Simulation summary

## first transition state for Ga-N bond cleavage by F⁻ in the GaN cluster model GaF2(H2O)-NHGa(OH)2(H2O) in water, 3 further explicit waters, etchant at 1 mol/L, a path on which the metal first binds the new group; at this point: Ga-F forms
ωB97M-V/SMD//B3LYP-D4 results
Ga-N Wiberg bond order (bond to the leaving group): 0.54
intrinsic atomic orbital charge on the central Ga: 1.41 e
intrinsic atomic orbital charge on the leaving N: -0.96 e
Ga-F Wiberg bond order (forming bond): 0.09

## hydroxylated (-111) surface of monoclinic ZrO2 with 4.5 bridging OH groups per nm², surface Zr atom (bonded to 6 O, and to Cl of the adsorbate; 1.6 Å below the adsorbate-free surface's top heavy atom) beside the adsorbed product of the step O-H* + O-HfCl3* → (O)2HfCl2* + HCl (earlier: HfCl4 binds at O-H and loses Cl as HCl), coverage 0.75 per nm²
r²SCAN+rVV10 results
remark: the product may have lower forms
shortest bond length Zr-O: 2.03 Å
longest bond length Zr-O: 2.33 Å
bond length Zr-Cl (to the adsorbate): 2.77 Å

## polar Pca2₁ Hf0.5Zr0.5O2 containing Gd on 12.5% of cation sites together with compensating O-site vacancies on 3.12% of O sites, (001) film at +2% biaxial strain, one quasi-random Hf14Zr14Gd4O62 cell, uniform polarization reversal with oxygen crossing the cation planes, through Pbcm
LDA results
remark: the same calculation in r2SCAN+rVV10 missed its lab check; real films switch at far lower fields
intrinsic coercive field from the path's steepest slope (forward): 17.7 MV/cm
intrinsic coercive field from the path's steepest slope (backward): 27.1 MV/cm

## amorphous multicomponent oxide with In, Ga and Zn cations in a mole ratio of 3:1:2, O atom (bonded to 1 In, 1 Ga and 1 Zn; 2.11 Å from the defect) at interstitial H (charge +1; as a hydroxyl; nearest metals Zn at 2.4 Å, Zn at 2.5 Å, Zn at 2.7 Å, Zn at 2.8 Å and Ga at 3.1 Å)
r2SCAN results
remark: not checked against measurements; a learned potential made the glass; without the cell's charged background, about 0.2 eV higher per unit of positive charge; with the core hole its sign may differ
initial-state O 1s binding-energy shift (relative to its element's mean in the defect-free film): -0.18 eV
initial-state O 1s binding-energy shift (relative to the same atom without the defect): 0.32 eV

## beta-Ga2O3, Be(Ga)-Li(Ga) complex, charge -2, spin 1/2, on the Ga site with 4 O at a mean 1.84 Å and the Ga site with 6 O at a mean 2.00 Å, about C1 symmetry, nucleus: Ga with 4 O at 1.82 to 1.88 Å, 1.88 Å from the atom with the most spin
DD-PBE0 on HSE06 geometries results
remark: the isotropic part lacks core polarization
isotropic ⁶⁹Ga hyperfine coupling a: -96.3 MHz
axial ⁶⁹Ga hyperfine coupling b (A∥ = a + 2b): 1.70 MHz

## aqueous conversion of [Ag(NO3)2(H2O)2]⁻ (roughly seesaw, singlet, ligand bound by 2 O) to [Ag(NO3)2(H2O)]⁻ (seesaw, singlet, ligand bound by 3 O), balanced by liquid water; ligand, in any protonation state: nitrate
r²SCAN-D4/SMD//B3LYP-D4 with no outer waters results
remark: not checked against measurements
standard Gibbs energy change at 25 °C: -10.1 kJ/mol

## amorphous multicomponent oxide with In, Ga and Zn cations in a mole ratio of 3:2:1, O atom (neighbours Zn at 2.08 Å (which has 4 O), In at 2.15 Å (6 O), In at 2.18 Å (6 O), In at 2.23 Å (6 O); 2.7 Å from the defect) at an O vacancy (charge +2; the missing O was bonded to 1 Ga and 3 Zn; nearest metals Zn at 2.4 Å, Zn at 2.5 Å, Zn at 2.6 Å, Ga at 2.7 Å and In at 3.1 Å)
LAK on r²SCAN geometries results
remark: such values missed their lab check; a learned potential made the glass
quadrupole coupling C_Q of ¹⁷O: -2.02 MHz
field-gradient asymmetry η: 0.19

## insertion Al(CH3)2Cl(g) + GeH2(g) → Al(GeH2Cl)(CH3)2(g)
ωB97X-D3(BJ) results
Al-Cl distance (reacting bond in the first reactant): 2.11 Å
Al-Cl Mayer bond order (reacting bond in the first reactant): 1.14
Hirshfeld charge on the Al in the first reactant: 0.58 e

## α-cristobalite SiO2(101) with 4.9 single silanols per nm², then modified (OH replaced by Cl: 1.2 per nm²), recoil ejection of Si from the surface, kick along the outward normal to the Si atom, which has 4 Si-O bonds to the surface and lies 2.77 Å below the highest atom, 1.63 nm² cell at 0 K, one trajectory after a recoil of 30.48 eV
r²SCAN molecular dynamics results
kinetic energy of the Si along the normal (at 35.39 fs): 5.89 eV
kinetic energy of the Si along the normal (at 42.57 fs): 4.58 eV
kinetic energy of the Si along the normal (at 53.07 fs): 3.44 eV
kinetic energy of the Si along the normal (at 63.57 fs): 2.79 eV
kinetic energy of the Si along the normal (at 75.57 fs): 2.48 eV

## wet-etch step in which water, helped by NH3, breaks the Si-Si bond of Si(OH)F-Si on an edge of a ten-atom silicon cluster terminated by H (cluster model of the (100) Si face), 3 further explicit waters, etchant at 1 mol/L, associative path
ωB97M-V/C-PCM//B3LYP-D4 results
remark: this method missed its lab check
Gibbs energy of the product complex relative to the separated reactants (25 °C): -76.5 kJ/mol

## O absorbed interstitially below the stepped Rh(211) surface, 1.4 O atoms/nm², most stable site 2.15 to 4.3 Å deep
BEEF-vdW on rescaled rev-vdW-DF2 geometries results
remark: the same calculation in rev-vdW-DF2 missed its lab check on pure metals
absorption energy (O taken from gaseous H2O minus H2, negative if exothermic): 3.34 eV
energy relative to O on the surface: 3.18 eV

## (100) germanium with a 2×1 dimer reconstruction and every dimer atom singly F-terminated, etch step (*Ge)GeF3 + HCl(g) → *GeH + GeClF3(g) (HCl breaking the last Ge-Ge back bond; once the site has reacted with 2 F2), 1.28 nm² cell
rev-vdW-DF2//r²SCAN+rVV10 results
remark: r2SCAN+rVV10 missed its lab check on barriers; may include the relief of strain in an etched pit; other bonds change too
reverse barrier (from the adsorbed products): 0.58 eV

## gaseous Sr(C5Me5)2, name: bis(pentamethylcyclopentadienyl)strontium
binary-encounter-Bethe (BEB) theory on G0W0 levels//ωB97X-D3(BJ) results
remark: not checked against measurements
total electron-impact ionization cross section at 8 eV: 1.02 Å²
total electron-impact ionization cross section at 10 eV: 3.40 Å²
total electron-impact ionization cross section at 12 eV: 5.98 Å²
total electron-impact ionization cross section at 15 eV: 12.4 Å²
total electron-impact ionization cross section at 20 eV: 25.8 Å²
total electron-impact ionization cross section at 30 eV: 44.2 Å²

## cubic BAs (space group F-43m), Pt(B), with the pure elements as reservoirs
r²SCAN with HSE06 band edges results
remark: not checked against measurements
formation energy with Fermi level in mid gap: 2.82 eV
most stable charge with Fermi level in mid gap: 0.00 e

## atomic O on Si-terminated NbSi2(10-12) with 13.7 Si per nm² preadsorbed, 1.53 nm² cell
rev-vdW-DF2 results
remark: the layer has a lower arrangement that the search missed
net Bader charge on the adsorbate: -1.61 e
work function change on adsorption: 0.04 eV
highest harmonic wavenumber of the adsorbate: 567 cm-1

## zinc-blende AlAs, Ni(Al), neutral, 3 unpaired electrons
r²SCAN + T-matrix and Boltzmann transport results
remark: this method missed its lab check; leaves out scattering by the defect's spin or reorientation
lattice thermal conductivity at 300 K (1e17 defects/cm³): 100 W/(m K)
lattice thermal conductivity at 300 K (1e18 defects/cm³): 99.4 W/(m K)
lattice thermal conductivity at 300 K (1e19 defects/cm³): 90.8 W/(m K)
lattice thermal conductivity at 300 K (1e20 defects/cm³): 57.5 W/(m K)
lattice thermal conductivity at 300 K (1e21 defects/cm³): 23.8 W/(m K)